r2SCAN+rVV10 run on OH-terminated amorphous Al2O3 (7.2 OH nm⁻²), H2 adsorbed on a full inhibitor layer of CF3COOH (bound by CF3COOH + OH* → C2O2F3* + H2O; 3.6 per nm²), lateral cell area: 1.11 nm² (remark: one patch of a glass that a learned potential made; the slab has a lower form) finished: nearest-neighbour distance from the molecule's H to surface Al = 2.47 angstrom, adsorbate net charge from Bader analysis = 0.01 e